Within r²SCAN, the V_Al–C_i center in tetragonal Al3Zr (I4/mmm) (vacancy on the 4d Al site, in a hole beside the vacant site, D023 structure) (remark: not checked against measurements) is found to have a relative formation energy of C (most stable site = 0) under extreme Al-rich conditions, at which a native defect forms at no energy cost of 2.15 eV, a relative formation energy of C (most stable site = 0) under extreme Zr-rich conditions, at which a native defect forms at no energy cost of 1.12 eV and a defect formation energy relative to the lowest-energy C site, with chemical potentials halfway between their extremes of 1.59 eV.
The V_Al–C_i center in cubic Al3Sc (Pm-3m) was studied in PBEsol (remark: not checked against measurements), where its relative formation energy of C (most stable site = 0) under extreme Al-rich conditions, at which a native defect forms at no energy cost equals 1.66 eV, its relative formation energy of C (most stable site = 0) under extreme Sc-rich conditions, at which a native defect forms at no energy cost equals 0.81 eV and its defect formation energy relative to the lowest-energy C site, with chemical potentials halfway between their extremes equals 1.24 eV.